{"formula": "tetragonal Ga2ZnY3", "sg": "P4/mmm", "xc": "SevenNet-l3i5 (machine-learned potential)", "bulk modulus B0 [GPa]": 64}
{"formula": "tetragonal Pt2Mo3W3", "sg": "P-4m2", "case": "point defect V_{Pt}^{0} (next to 4 Mo and 8 W), 32-atom supercell", "xc": "MS1", "electronic DOS in a window of about ±0.4 eV centered on the Fermi energy [states/eV per atom]": 0.837}
{"formula": "Y4CuIn", "sg": "P21/m", "case": "(001) surface, 8.4 Å film", "xc": "HISS", "electronic DOS in a window of about ±0.2 eV centered on the Fermi energy [states/eV per atom]": 0.509}
{"formula": "tetragonal AcLi2BS4", "sg": "I-42m", "xc": "PET-MAD-S 1.6 (machine-learned potential)", "elastic tensor component C44 [GPa]": 34.28, "polycrystalline Poisson's ratio ν (Hill average)": 0.260, "aggregate compressional wave velocity VP [km/s]": 5.204, "aggregate shear-wave velocity VS [km/s]": 2.964, "Debye temperature ΘD from the average sound velocity [K]": 367.7}
{"formula": "tetragonal WMoHfO9", "sg": "P4mm", "xc": "PET-OMat-S (machine-learned potential)", "cell volume per atom [Å3/atom]": 15.2}
{"formula": "tetragonal LiGaO2 (lithium gallate)", "sg": "I-42d", "case": "(110) slab, 9.5-Å-thick slab", "xc": "WC", "ionization energy [eV]": 6.26}
{"formula": "tetragonal Sn2Si5Ge7", "sg": "I-4m2", "xc": "DFT-r2SCAN", "a-axis lattice constant [angstrom]": 4.027, "unit cell dimension c [angstrom]": 40.12}
{"formula": "monoclinic Ti3WO8", "sg": "C2", "case": "point defect N_{O} (site 3 of 3), 1 of 24 replaced", "xc": "DFT (LDA)", "electronic DOS in a window of about ±0.4 eV centered on the Fermi energy [states/eV per atom]": 0.614, "spin polarisation near the Fermi level [%]": 14.95, "total magnetization of the cell [μB]": 1.995, "largest local spin magnetic moment μ_spin [μB]": 0.246}
{"formula": "monoclinic Ta5Ti", "sg": "P21/m", "xc": "DFT-r2SCAN", "a-axis lattice constant [angstrom]": 5.720, "cell length b [angstrom]": 4.659, "unit cell dimension c [angstrom]": 8.537, "density [g/cc]": 14.76, "mean nearest-neighbor separation [angstrom]": 2.832, "cell angle beta (conventional cell) [degrees]": 109.5}
{"formula": "monoclinic Ti3SiO8", "sg": "Pm", "case": "point defect V_{Ti}^{0} (site 1 of 3), 24-atom supercell", "xc": "DFT-HSE06", "remark": "doubtful", "calculated maximum gap around the Fermi energy [eV]": 1.835}
{"formula": "trigonal AlNb3C2N2", "sg": "P3m1", "case": "point defect N_{C}^{0} (site 1 of 2), 32-atom supercell", "xc": "DFT-r2SCAN", "average displacement of first-nearest-neighbor atoms away from the defect site [angstrom]": -0.019, "maximum host-atom displacement [angstrom]": 0.117}
{"formula": "Zn2ZrSc", "case": "(010) slab, ~14 Å slab cut parallel to {110} of the cubic parent structure, with Lu occupying the outermost Sc sites", "xc": "DFT-PBEsol", "vacuum work function [eV]": 3.88}
{"formula": "orthorhombic Mo4W3Ta", "sg": "Pmmm", "case": "point defect V_{W}^{0} (site 1 of 2), 32-atom supercell", "xc": "r²SCAN+SOC", "electronic DOS in a window of about ±0.4 eV centered on the Fermi energy [states/eV per atom]": 0.541}
{"formula": "B2NP", "sg": "Pmn21", "xc": "DFT-HSE06", "calculated maximum gap around the Fermi energy [eV]": 1.097, "calculated ε(lowest unoccupied) − ε(highest occupied) [eV]": 1.097}
{"formula": "tetragonal Al5Pd4Mn", "sg": "P4/mmm", "xc": "DFT (LDA)", "remark": "doubtful: it includes the strain energy of another functional's geometry", "formation energy from the elements [eV/atom]": -0.76}
{"formula": "TiNbCN", "sg": "P4mm", "case": "neutral Nb vacancy (next to 1 C and 5 N), 32-atom cell", "xc": "DFT-r2SCAN", "average displacement of first-nearest-neighbor atoms away from the defect site [angstrom]": 0.041, "maximum host-atom displacement [angstrom]": 0.115}